PBEsol run on diffusion of the pair of substitutional Cu and a vacancy on Ta sites along the (0001) twin boundary in WC-type TaN (remark: not checked against measurements; not relaxed in its magnetic state) finished: segregation energy from the same defect in bulk TaN (negative if bound) = -1.38 eV